rev-vdW-DF2//r2SCAN+rVV10 run on pristine GaP(110), etch step *GaF2 + F2(g) → *GaF2-F + F (on 1 P), where F is shared with Ga (F2 splitting its F-F bond; once the site has reacted with 2 F2), 1.25 nm² cell (remark: not checked against measurements; a barrierless path may exist; a higher saddle may lie on the way; a lower path may exist; a surface atom is also pulled from its site; the molecule first splits at other atoms; the saddle covers only a later part of the step) finished: E_act (measured from the beginning of the reaction pathway) = 0.49 eV, barrier height relative to the separated reactants = -5.79 eV
RPBE//r2SCAN+rVV10 run on (0001) face of beta-Si3N4 carrying 6.0 NH2 and 6.0 NH groups per square nanometer, etch step (*N)SiF3 + COF2(g) → *N(COF) + SiF4(g) (COF2 breaking the last Si-N back bond; once the site has reacted with 2 HF; the site also has a dative bond), 1.50 nm² cell (remark: r2SCAN+rVV10 missed its lab check on barriers; a higher saddle may lie on the way; a lower path may exist; other bonds change too; the reference surface relaxed to a lower form; the saddle covers only a later part of the step) finished: barrier height ΔE‡ above the adsorbed pre-reaction complex = 2.66 eV, barrier height relative to the separated reactants = 2.74 eV, maximum energy increase from any state to any later state along the reaction path, counting desorption = 2.74 eV
RPBE//r2SCAN+rVV10 run on α-cristobalite SiO2(101) with 4.9 F per nm², etch step (*O)SiF3 + F(g) → *O• + SiF4(g) (F• breaking the last Si-O back bond, from the Si side; once the site has reacted with 2 HF), 1.63 nm² cell (remark: r2SCAN+rVV10 missed its lab check on barriers; a barrierless path may exist; semilocal DFT tends to lower or remove radicals' barriers) finished: barrier height measured from the adsorbed state = 0.03 eV, TS energy relative to separated reactants = 0.07 eV, reverse barrier from the adsorbed products = 1.33 eV, highest overall barrier between any state and a later state, with the desorption step counted = 0.07 eV
ωB97M-V//r2SCAN+rVV10 run on clean InAs(110) surface, etch step COF2(g) → COF (on 1 As) + F (on 1 In) (COF2 breaking its C-F bond), 1.57 nm² cell (remark: not checked against measurements; a higher saddle may lie on the way; the path starts from an adduct; the saddle covers only a later part of the step) finished: barrier height measured from the adsorbed state = 0.72 eV, TS energy relative to separated reactants = 0.21 eV, largest cumulative energy rise between any state and a later one on the reaction pathway = 0.72 eV